Compound  Space group  System  Theory  Result
Al4Ba2SiZn3  P-4m2, #115  -  r2SCAN  principal EFG component Vzz at the Ba site -4.10 ×10²¹ V/m²; Ba quadrupolar asymmetry parameter ηQ 0.45; magnitude of e²qQ/h at the Ba site 23.4 MHz; Ba NQR frequency ν_NQR (highest line) 12.1 MHz; principal EFG component Vzz at the Si site -3.08 ×10²¹ V/m²; Si quadrupolar asymmetry parameter ηQ 0.00
Cu2InSe2S  Cc  -  r2SCAN  elastic stiffness C11 108 GPa; elastic stiffness C12 54.3 GPa; elastic stiffness C13 49.8 GPa; elastic stiffness C22 107 GPa; elastic stiffness C23 49.0 GPa; elastic stiffness C33 109 GPa
Zr6NiPb2  P-62m  -  r2SCAN  imaginary part of the interband dielectric function at 0.5 eV 51; imaginary part of the interband dielectric function at 0.75 eV 32; imaginary part of the interband dielectric function at 1 eV 22; imaginary part of the interband dielectric function at 1.25 eV 28; imaginary part of the interband dielectric function at 1.5 eV 25; imaginary part of the interband dielectric function at 2 eV 18
HfSb2Sn4Zr2  C2, #5  -  r2SCAN  cell volume per atom 23 Å3/atom
Ge3Lu3Ni2  Cmcm, #63  -  r2SCAN  imaginary part of the interband dielectric function at 0.5 eV 34; imaginary part of the interband dielectric function at 0.75 eV 41; imaginary part of the interband dielectric function at 1 eV 29; imaginary part of the interband dielectric function at 1.25 eV 24; imaginary part of the interband dielectric function at 1.5 eV 20; imaginary part of the interband dielectric function at 2 eV 17
Zr2RhPt3Si4  P-4m2  -  r2SCAN  real part of the dielectric constant at a wavelength of 633 nm 10; imaginary permittivity ε″ at 633 nm 23
ClHg2IS  C2/m, #12  -  r²SCAN+rVV10 shifted to the HSE06 gap  long-wavelength refractive index 2.35; high-frequency relative permittivity 5.51; refractive index at 589 nm 2.56; optical anisotropy Δn in the long-wavelength limit 0.217; double refraction for 589 nm light 0.251; direct-transition absorption onset at α = 1 × 10⁴ cm⁻¹ 2.26 eV
Au2Ca8Pt  C2/m, #12  -  r2SCAN  mean net atomic charge of Ca from Bader analysis 1.16 e; mean net atomic charge of Pt from Bader analysis -3.29 e; mean net atomic charge of Au from Bader analysis -2.99 e
Br5HgPdRb  C2/c, #15  -  r²SCAN+rVV10  first-neighbor distance r(Pd–Br) 2.45 Å; first-neighbor distance r(Hg–Br) 2.56 Å; first-neighbor distance r(Rb–Br) 3.44 Å
La16Ni8O33  I-4, #82  -  r²SCAN+U  elastic stiffness C16 1.4 GPa
α-MnMoO4-type chromium(III) vanadate  -  -  r²SCAN+U  n(Cr 3d) per atom summed over filled states 4.0; occupied Cr 3d band centre relative to the VBM -2.34 eV; n(V 3d) per atom summed over filled states 2.9; occupied V 3d band centre relative to the VBM -3.99 eV; n(O 2p) per atom summed over filled states 4.8; occupied O 2p band centre relative to the VBM -3.30 eV
La3YAl8  P3m1  -  r2SCAN  real part of the dielectric constant at a wavelength of 633 nm -2.3; imaginary permittivity ε″ at 633 nm 31
Al2S2Se  I41md, #109  -  r²SCAN+rVV10 shifted to the HSE06 gap  direct-transition absorption onset at α = 1 × 10⁴ cm⁻¹ 4.08 eV; calculated absorption threshold measured from the band-gap energy 0.27 eV; direct-transition absorption onset at α = 10 × 10⁴ cm⁻¹ 4.61 eV; 589 nm absorption coefficient due to k-conserving transitions 0.00 per μm; ideal solar cell efficiency for a 0.5 μm thick absorber with direct absorption only 0.0 %
Fe4Ge6Y  I-42m, #121  -  r2SCAN  principal EFG component Vzz at the Y site 8.96 ×10²¹ V/m²; Y quadrupolar asymmetry parameter ηQ 0.26; principal EFG component Vzz at the Fe site 4.09 ×10²¹ V/m²; Fe quadrupolar asymmetry parameter ηQ 0.37
CrFe4Rh  F-43m, #216  -  r2SCAN  bulk elastic modulus 162 GPa
AsGa2MnO8  Cmmm, #65  -  r²SCAN+U  real part of the dielectric constant at a wavelength of 633 nm 4.6; imaginary permittivity ε″ at 633 nm 0.44
Ag2TcF6  P42/mnm  -  r2SCAN  n(Ag 4d) per atom summed over filled states 9.9; occupied Ag 4d band centre relative to the VBM -1.04 eV; n(Tc 4d) per atom summed over filled states 4.5; occupied Tc 4d band centre relative to the VBM -3.50 eV; n(F 2p) per atom summed over filled states 5.6; occupied F 2p band centre relative to the VBM -4.61 eV
Y4InGa12  Im-3m  -  r2SCAN  ωp 4.49 eV; square root of the mean-square Fermi velocity 5.67 ×10⁵ m/s; product of resistivity and mean free path 16.2 ×10⁻¹⁶ Ω m²
NbNi5O24P6  R3, #146  -  r²SCAN+U  energy offset ΔE to the next same-spin valence band 0.00 eV
Ta3Ru  P4/mmm  99Ru Mössbauer spectrum  r2SCAN  isomer shift at Ru nuclei with respect to a metallic Ru absorber -0.05 mm/s; Ru quadrupole coupling constant -0.54 mm/s; principal EFG component Vzz at the Ru site -6.93 ×10²¹ V/m²; Ru quadrupolar asymmetry parameter ηQ 0.00
La4SnSbS2  P2/m  -  r²SCAN+rVV10  CIELAB lightness 64; colour parameter a* -1; CIELAB b* -1; colour coordinate C* (CIELAB) 2
GdKO8S2  P-1, #2  -  HSE06  calculated lowest direct bandgap 7.42 eV
Au6YZn6  Immm, #71  -  r2SCAN  unscreened free-carrier plasma energy ħω_p 5.12 eV; unscreened plasma energy (minimum over polarisation directions) 4.66 eV; lowest bulk plasmon energy 11.18 eV; −Re(ε)/Im(ε) at a wavelength of 633 nm 0.79; percentage of solar radiation absorbed by an opaque slab 25 %; visible light transmittance of a 10 nm film 23 %
ZrPtCuZn  F-43m  -  r2SCAN  average atomic basin volume of zirconium from Bader analysis 12.8 Å³; average atomic basin volume of platinum from Bader analysis 22.7 Å³; average atomic basin volume of copper from Bader analysis 14.5 Å³; average atomic basin volume of zinc from Bader analysis 13.0 Å³